We ran HSE12s on In1 Sr1 (P6₃/mmc, #194) and found that its computed band gap is 0.00 eV. We ran WC on Hf2 Rh1 (I4/mmm, #139) and found that its density of states within about 0.2 eV of the Fermi level is 0.738 states/eV per atom and its mean Fermi velocity is 3.633 10⁵ m/s. We ran HSE12s on MnPd2Sn (Fm-3m) and found that its computed band gap is 0.00 eV. We ran r2SCAN on Ca2As2O7 (P-1) and found that its onset of strong absorption (10 per μm) is 5.400 eV, its reflectance at 589 nm is 7.574 %, its refractive index at 589 nm is 1.759, its extinction coefficient at 589 nm is 0.000, its refractive index at 193 nm is 2.046 and its extinction coefficient at 193 nm is 0.369. We ran r2SCAN+SOC on Cu1 Pt5 Si1 (P4/mmm, #123) and found that its volume is 14.9 Å³/atom. When MgHF (Ima2) is calculated with HSE06, the density is 2.318 g/cm³, the mean distance to the nearest neighbour is 1.959 Å, the lattice constant a is 6.065 Å, the lattice constant b is 6.478 Å and the lattice constant c is 6.465 Å. We ran SCAN on Ge1 Mn1 Zr1 (I4/mmm, #139) and found that its density of states within about 0.2 eV of the Fermi level is 0.734 states/eV per atom, its spin polarisation near the Fermi level is -31.62 % and its largest spin moment on one atom is 2.664 μB. When Co1 In2 O6 Ti1 (R3, #146) (+1.5% biaxial strain in the (0001) plane) is calculated with OFR2, the largest spin moment on one atom is 2.573 μB.